We ran LAK on Ti₄ZnInN₂ (space group #187) (uniaxial [11̄00] strain of -3%, laterally clamped) and found that its mean density of states in a window of roughly ±0.2 eV centred on EF is 0.439 states/eV per atom. We ran SG4 on V3Mo5 (space group P4/mmm) and found that its formation enthalpy is -0.13 eV atom⁻¹. When Mg₃BeTe₄ (space group #215) is calculated with r2SCAN, the mean atomic volume is 30.8 Å^3/atom. We ran r2SCAN+SOC on L21 MnNi₂Al and found that its computed band gap is 0.00 eV. We ran PET-OMat-S+D3(BJ) (machine-learned potential) on SrCa₂As₂ (space group #164) and found that its compression modulus is 39 GPa. We ran SevenNet-0 (machine-learned potential) on SiGe₂S₆ (space group #43) (remark: doubtful: it relaxed to a cell whose proportions differ from the given one's by over 8%) and found that its mean atomic volume is 30.0 Å^3/atom. We ran PBEsol on ordered ZnS₀.₂Se₀.₄Te₀.₄ (space group #160) and found that its mean atomic volume is 23.9 Å^3/atom. We ran PET-OMat-S (machine-learned potential) on Hf₂ZrRuN₄ (space group #99) and found that its stiffness matrix element C44 is 105.2 GPa, its νH is 0.279, its speed of sound (longitudinal, polycrystalline) is 6.116 km s⁻¹, its polycrystalline transverse sound velocity is 3.385 km s⁻¹ and its elastic Debye temperature θD is 497.8 K. We ran PBEsol on Bi₂O₂Se (space group #139) (biaxial ε∥ = +1%, (100) plane) (remark: without LO-TO splitting) and found that its highest optical phonon frequency at Γ is 427 1/cm. We ran LDA on CuAl2-type Cr₂B and found that its mean density of states in a window of roughly ±0.4 eV centred on EF is 0.804 states/eV per atom. We ran vdW-DF3-opt2 on Ti4IrAg (space group P4/mmm) (at 4 GPa) and found that its mean density of states in a window of roughly ±0.2 eV centred on EF is 0.527 states/eV per atom. We ran PBEsol on ordered GeS₀.₆Se₀.₄ (space group #71) and found that its mass density is 5.121 g/cm³, its mean nearest-neighbour (NN) spacing is 2.684 angstrom, its a is 3.836 angstrom, its lattice constant b is 5.438 angstrom, its c-axis length is 19.19 angstrom and its Ge-site bond length averaged over the 6 nearest neighbours is 2.716 angstrom. We ran PET-OMAD-S (machine-learned potential) on In2Ga2AlAs5 (space group I-4m2) and found that its compression modulus is 60 GPa. We ran PBEsol on ZrHf₂SSe₅ (space group #156) and found that its electron band mass is 0.50 m_0. We ran r2SCAN on V₂Ag₃ (space group #139) and found that its wavenumber of the lowest-lying optical phonon at the Brillouin zone centre (negative if imaginary) is 68.30 1/cm. We ran r2SCAN on YZrSb (space group #129) and found that its mean atomic volume is 25.5 Å^3/atom. We ran r2SCAN on In5P4As (space group I-4m2) and found that its computed direct gap Eg,dir is 0.814 eV. We ran HSE06 on PNSe (space group #145) and found that its computed direct gap Eg,dir is 2.877 eV and its mh* (harmonic average over directions) is 0.841 m_0. When LaHgHfAs₃ (space group #11) is calculated with PBEsol, the formation enthalpy is -0.82 eV atom⁻¹. We ran HSE06 on RuCo2GeSi2 (space group P4mm) and found that its magnetization M is 0.33 μB per atom. When PtCu₃ (space group #221) is calculated with LDA, the mean atomic volume is 11.9 Å^3/atom. We ran PBEsol on Sr2PdGa3 (space group P-6m2) and found that its stiffness matrix element C33 is 47.76 GPa, its stiffness matrix element C44 is 24.96 GPa, its νH is 0.284, its speed of sound (longitudinal, polycrystalline) is 3.865 km s⁻¹, its polycrystalline transverse sound velocity is 2.122 km s⁻¹ and its elastic Debye temperature θD is 242.7 K. When In₂SnBi₂ (space group #12) (+1% biaxial (100) strain at constant perpendicular cell length) is calculated with PBEsol, the E_strain is 1.874 meV atom⁻¹ and the avg. in-plane stress (+ = tension) is 0.997 GPa. We ran HSE06 on YTi2Rh3 (space group P4/mmm) and found that its mean density of states in a window of roughly ±0.2 eV centred on EF is 0.319 states/eV per atom, its Hill-averaged shear modulus GH is 65.22 GPa, its Hill-averaged Young's modulus is 173.1 GPa, its stiffness matrix element C11 is 271.0 GPa, its stiffness matrix element C12 is 113.3 GPa and its stiffness matrix element C13 is 101.7 GPa.